{"formula": "the reaction Ni(acac)2* → Ni(CH3C(O)CC(CH3)O)(acac)* + H* on Al/Ni-terminated NiAl(110) precovered with 1.8 CH3CH(CH2)CH3 per nm²", "case": "1.64 nm² cell, acac: acetylacetonate", "xc": "harmonic transition-state theory on rev-vdW-DF2", "remark": "this method missed its lab check on clean surfaces' barriers; may be too fast, as any rise to the separated fragments isn't counted", "log10 of the forward rate constant in s⁻¹ (200 °C)": -7.2, "log10 of the forward rate constant in s⁻¹ (300 °C)": -4.0, "log10 of the forward rate constant in s⁻¹ (400 °C)": -1.7}
{"formula": "SiO₂ on Si₀.₅Ge₀.₅(001) with the in-plane lattice parameter of the Si₀.₅Ge₀.₅ fixed to that of Si", "case": "Si dangling bond (backed by two Si and one Ge, a centre of the Pb family) near the interface, 0.9 Å into the Si0.5Ge0.5 from interface 1, total charge 0, reaction: Si-H + H′2 → Si-H′ + HH′", "xc": "r2SCAN + transition-state theory with a kT/h prefactor", "remark": "one path at one site in one model; the products have a lower arrangement; the same calculation in HSE06 missed its lab check", "log10 of the zero-point-corrected reverse rate per second (at 125 °C)": -16.8, "log10 of the zero-point-corrected reverse rate per second (at 400 °C)": -4.4}
{"formula": "amorphous Ga-Zn mixed oxide with a molar Ga-to-Zn ratio of 1:1", "case": "O atom (bonded to 3 Ga; 3.77 Å from the defect) at interstitial H (charge -1; as a hydroxyl; nearest metals Zn at 2.2 Å, Ga at 2.5 Å, Zn at 2.5 Å, Zn at 2.7 Å and Ga at 3.0 Å)", "xc": "DFT (r2SCAN)", "remark": "not checked against measurements; a learned potential made the glass; metals trap two of the electrons; without the cell's charged background, about 0.2 eV higher per unit of positive charge; with the core hole its sign may differ", "initial-state O 1s binding-energy shift (relative to its element's mean in the defect-free film) [eV]": 0.49, "initial-state O 1s binding-energy shift (relative to the same atom without the defect) [eV]": -0.06}
{"formula": "bare monoclinic HfO2(001)", "case": "etch step ClF3(g) → ClF (near the surface, with no covalent bond to it) + F (on 1 Hf and 1 O) + F (on 2 Hf) (ClF3 breaking its Cl-F bond), 1.06 nm² cell", "xc": "r2SCAN+rVV10", "remark": "not checked against measurements; the surface is metastable, as it has a lower form", "energy of the same dissociation (from the separated reactants to its lowest product found, which may be bonded otherwise than in the equation) [eV]": -2.86}